Calculated properties

[r2SCAN] titanium disilicide [Fddd], isolated 0.87 nm thick (111) slab, a < b < c setting, 14 atomic planes, Si-terminated top and bottom, as-cut spacing of 0.28 Å to the next Si plane (remark: partly reconstructed from the ideal cut): separation of atomic planes 1 and 2 from the top after relaxation = 0.335 Å, separation of atomic planes 2 and 3 from the top after relaxation = 1.032 Å, separation of atomic planes 3 and 4 from the top after relaxation = 0.139 Å
[r2SCAN] ruthenium monoaluminide [Pm-3m], isolated 0.63 nm thick (110) slab, slab of 3 atomic layers, ordered N adlayer (7.9 atoms/nm²) on the top surface: separation of atomic planes 1 and 2 from the top after relaxation = 2.147 Å, separation of atomic planes 2 and 3 from the top after relaxation = 2.068 Å
[r2SCAN] tungsten monocarbide [P-6m2], isolated 1.77 nm thick (10-10) slab, C-terminated upper face, dissimilar lower face, 14 atomic layers (remark: magnetic here, unlike the bulk, perhaps spuriously): separation of atomic planes 1 and 2 from the top after relaxation = 0.621 Å, separation of atomic planes 2 and 3 from the top after relaxation = 1.708 Å, separation of atomic planes 3 and 4 from the top after relaxation = 0.833 Å
[r2SCAN] iridium [Fm-3m], isolated 0.77 nm thick (100) slab, slab of 4 atomic layers, ordered O adlayer (6.7 atoms/nm²) on the top surface: separation of atomic planes 1 and 2 from the top after relaxation = 1.911 Å, separation of atomic planes 2 and 3 from the top after relaxation = 1.945 Å, separation of atomic planes 3 and 4 from the top after relaxation = 1.822 Å
[r2SCAN] niobium monoarsenide [I41md], isolated 1.18 nm thick (001) slab, 8 atomic layers thick, inequivalent surfaces, Nb-terminated top covered by an ordered hydrogen overlayer at 8.3 atoms nm⁻² (remark: magnetic here, unlike the bulk, perhaps spuriously): separation of atomic planes 1 and 2 from the top after relaxation = 0.921 Å, separation of atomic planes 2 and 3 from the top after relaxation = 1.973 Å, separation of atomic planes 3 and 4 from the top after relaxation = 0.986 Å
[r2SCAN] rhodium monosilicide [P213], isolated 1.08 nm thick (111) slab, 16 atomic layers thick, inequivalent surfaces, Rh termination on top, cleaved 0.81 Å above the next Si plane: separation of atomic planes 1 and 2 from the top after relaxation = 0.655 Å, separation of atomic planes 2 and 3 from the top after relaxation = 0.791 Å, separation of atomic planes 3 and 4 from the top after relaxation = 0.882 Å
[r2SCAN] WSi2 [I4/mmm], free-standing 1.17 nm thick (001) film, 9 atomic layers, both faces Si-terminated and cut 1.29 Å above the next W layer: separation of atomic planes 1 and 2 from the top after relaxation = 1.241 Å, separation of atomic planes 2 and 3 from the top after relaxation = 1.271 Å, separation of atomic planes 3 and 4 from the top after relaxation = 1.298 Å
[r2SCAN] metallic rhodium [Fm-3m], isolated 1.33 nm thick (100) slab, 7-atomic-layer-thick film: separation of atomic planes 1 and 2 from the top after relaxation = 1.824 Å, separation of atomic planes 2 and 3 from the top after relaxation = 1.902 Å, separation of atomic planes 3 and 4 from the top after relaxation = 1.909 Å
[r2SCAN] molybdenum [Im-3m], isolated 3.94 nm thick (100) slab, 25-atomic-layer-thick film: separation of atomic planes 1 and 2 from the top after relaxation = 1.369 Å, separation of atomic planes 2 and 3 from the top after relaxation = 1.645 Å, separation of atomic planes 3 and 4 from the top after relaxation = 1.536 Å
[r2SCAN] ZrN [Fm-3m], free-standing 1.37 nm thick (100) film, 6 atomic layers: separation of atomic planes 1 and 2 from the top after relaxation = 2.259 Å, separation of atomic planes 2 and 3 from the top after relaxation = 2.299 Å, separation of atomic planes 3 and 4 from the top after relaxation = 2.282 Å
[r2SCAN] osmium [P63/mmc], isolated 2.38 nm thick (0001) slab, 11-atomic-layer-thick film: separation of atomic planes 1 and 2 from the top after relaxation = 2.079 Å, separation of atomic planes 2 and 3 from the top after relaxation = 2.160 Å, separation of atomic planes 3 and 4 from the top after relaxation = 2.178 Å
[r2SCAN] titanium monoaluminide [P4/mmm], isolated 0.7 nm thick (110) slab, slab of 5 atomic layers with two Al-terminated surfaces, Miller indices based on the 4-atom cell (remark: magnetic here, unlike the bulk, perhaps spuriously): separation of atomic planes 1 and 2 from the top after relaxation = 1.278 Å, separation of atomic planes 2 and 3 from the top after relaxation = 1.433 Å, separation of atomic planes 3 and 4 from the top after relaxation = 1.433 Å
[PBEsol] platinum [Fm-3m], isolated 2.26 nm thick (111) slab, 10-atomic-layer-thick film: separation of atomic planes 1 and 2 from the top after relaxation = 2.276 Å, separation of atomic planes 2 and 3 from the top after relaxation = 2.248 Å, separation of atomic planes 3 and 4 from the top after relaxation = 2.252 Å
[r2SCAN] metallic silver [Fm-3m], isolated 3.08 nm thick (111) slab, 13-atomic-layer-thick film: separation of atomic planes 1 and 2 from the top after relaxation = 2.360 Å, separation of atomic planes 2 and 3 from the top after relaxation = 2.351 Å, separation of atomic planes 3 and 4 from the top after relaxation = 2.356 Å
[r2SCAN] gold [Fm-3m], isolated 0.71 nm thick (111) slab, 3-atomic-layer-thick film: separation of atomic planes 1 and 2 from the top after relaxation = 2.399 Å, separation of atomic planes 2 and 3 from the top after relaxation = 2.399 Å
[r2SCAN] elemental ruthenium [P63/mmc], isolated 0.41 nm thick (11-20) slab, 3-atomic-layer-thick film (remark: magnetic here, unlike the bulk, perhaps spuriously): separation of atomic planes 1 and 2 from the top after relaxation = 1.235 Å, separation of atomic planes 2 and 3 from the top after relaxation = 1.235 Å
[r2SCAN] cobalt monosilicide [P213], isolated 0.66 nm thick (100) slab, 12 atomic layers thick, Co/Si termination on both sides, each cut 0.87 Å above the adjacent Co/Si layer, ordered F adsorption on the top side at a coverage of 5.2 atoms/nm² (remark: magnetic here, unlike the bulk, perhaps spuriously): relaxed interlayer distance between layers 1 and 2 from the top (negative because their order is reversed) = -0.289 Å, separation of atomic planes 2 and 3 from the top after relaxation = 0.784 Å, separation of atomic planes 3 and 4 from the top after relaxation = 0.246 Å
[PBEsol] cobalt metal [P63/mmc], isolated 1.39 nm thick (0001) slab, 7-atomic-layer-thick film: separation of atomic planes 1 and 2 from the top after relaxation = 1.925 Å, separation of atomic planes 2 and 3 from the top after relaxation = 2.006 Å, separation of atomic planes 3 and 4 from the top after relaxation = 1.970 Å
[r2SCAN] moly disilicide [I4/mmm], isolated 2.96 nm thick (101) slab, 30-atomic-layer slab, Si-terminated on both sides, unrelaxed spacing of 0.99 Å to the subsurface Mo layer: separation of atomic planes 1 and 2 from the top after relaxation = 0.905 Å, separation of atomic planes 2 and 3 from the top after relaxation = 0.891 Å, separation of atomic planes 3 and 4 from the top after relaxation = 0.988 Å
[r2SCAN] Ru2Si [Pnma], free-standing 0.99 nm thick (001) film, 16 atomic layers, both faces Si-terminated and cut 0.24 Å above the next Ru layer: separation of atomic planes 1 and 2 from the top after relaxation = 0.106 Å, separation of atomic planes 2 and 3 from the top after relaxation = 0.846 Å, separation of atomic planes 3 and 4 from the top after relaxation = 0.355 Å
[r2SCAN] elemental tantalum [Im-3m], isolated 2.98 nm thick (100) slab, 18-atomic-layer-thick film: separation of atomic planes 1 and 2 from the top after relaxation = 1.433 Å, separation of atomic planes 2 and 3 from the top after relaxation = 1.648 Å, separation of atomic planes 3 and 4 from the top after relaxation = 1.703 Å
[r2SCAN] nickel monoaluminide [Pm-3m], isolated 0.61 nm thick (110) slab, 3-atomic-layer-thick film: separation of atomic planes 1 and 2 from the top after relaxation = 2.007 Å, separation of atomic planes 2 and 3 from the top after relaxation = 2.007 Å
[r2SCAN] CuAl2 [I4/mcm], free-standing 0.57 nm thick (110) film, 5 atomic layers, both faces Al-terminated and cut 1.35 Å above the next Al layer, with 4.9 N atoms/nm² adsorbed in an ordered layer on the top face: separation of atomic planes 1 and 2 from the top after relaxation = 1.333 Å, separation of atomic planes 2 and 3 from the top after relaxation = 0.855 Å, separation of atomic planes 3 and 4 from the top after relaxation = 1.046 Å
[r2SCAN] Cu [Fm-3m], free-standing 0.62 nm thick (111) film, 3 atomic layers, with 9 O atoms/nm² adsorbed in an ordered layer on the top face (remark: magnetic here, unlike the bulk, perhaps spuriously): separation of atomic planes 1 and 2 from the top after relaxation = 2.092 Å, separation of atomic planes 2 and 3 from the top after relaxation = 2.040 Å